First-principles data

monoclinic ZrO2 (space group P21/c), Te on O's site, charge -1, spin 1/2, on the O site with 3 Zr at a mean 2.09 Å, about C1 symmetry, nucleus: Zr with 7 O at 2.04 to 2.30 Å, 3.07 Å from the atom with the most spin by r²SCAN on HSE06 geometries (remark: not checked against measurements) → quadrupolar coupling constant of ⁹¹Zr 4.63 MHz
interstitial Cl in amorphous InGaZnO4 of low density (4.75 g/cm³), at a site where it rests at charge -1 as a chloride ion, with Cl bonded to Zn at 2.42 Å, In at 2.66 Å, Fermi level at the conduction band minimum, against ½Cl2 by HSE06 (remark: a learned potential made the glass; not checked against measurements; one site in one model; includes a lasting rearrangement of the glass) → E^f (q = -1) -1.74 eV
orthorhombic rhodium monosilicide (space group Pnma), neutral Va(Rh) defect by optB86b-vdW on r²SCAN geometries (remark: not checked against measurements) → formation energy referenced to bulk Rh 2.73 eV
free-standing (101)-oriented anatase TiO2 film (I41/amd, 6 cation layers thick), unpassivated slab, 2×1 in-plane supercell, 1 Al in place of Ti and 1 H interstitial per 39 Å², dopants mid-slab by r²SCAN on r²SCAN+rVV10 geometries (remark: not checked against measurements) → solution energy (taking up corundum and H2O and giving off rutile TiO2) 0.127 eV per Al, absolute change on doping in the vacuum-level difference between the two faces 0.03 eV
first transition state in the aqueous cleavage of the In-O bond of In(OH)2(H2O)-OSn(OH)3 (a cluster model of an oxide of In, Ga, Zn or Sn, such as IGZO or ITO) by HF with H3O⁺, 3 further explicit waters, etchant at 1 mol/L, its parts already together, a path on which the metal first binds the new group; at this point: In-F forms by ωB97M-V/SMD//B3LYP-D4 → WBI of the forming In–F bond 0.18
an O vacancy with added 2 F near the interface of amorphous La2O3 on amorphous SiO2, 0.5 Å into the amorphous La2O3 from interface 1 by TASK (remark: one site in one model; a metastable level in HSE06; the glass itself may hold the carrier; the same calculation in HSE06 missed its lab check) → E(0/-1) − E_V, with E_V of amorphous La2O3 4.56 eV
hydroxylated wurtzite ZnO(10-10), with 3.0 terminal OH, 3.0 bridging OH and 3.0 H2O per nm², reaction O-H* + SiH3(NiPr2) → O-SiH3* + HNiPr2 (first ligand exchange), 1.34 nm² cell by HSE06-D3(BJ)//r²SCAN+rVV10 (remark: not checked against measurements) → reactant adsorption energy (negative if bound) -0.70 eV, reaction energy ΔE, separated reactants → separated products -0.22 eV, reaction energy ΔE, separated reactants → separated products, at the most favorable site found -0.79 eV, E(adsorbed products) − E(separated reactants), before desorption -0.95 eV, ΔE_des of the gaseous product 0.73 eV
organosilica glass (SiCOH) with equimolar CH3 and Si (model composition Si22C22O33H66), one Kr atom, at the TS, bottleneck of one cell, d(center–nearest atom) = 1.75 Å in the unperturbed host, guest–host d_min = 2.79 Å for Kr···H by r²SCAN+rVV10 (remark: the glass is a bond-switching model; the barrier is only a lower bound for its path; one of the path's saddles is unconfirmed, so the barrier may be too low) → largest harmonic wavenumber of the guest species with the host immobilized 90 cm-1, harmonic wavenumber ν̃ of the 2nd highest guest mode in a rigid glass matrix 80 cm-1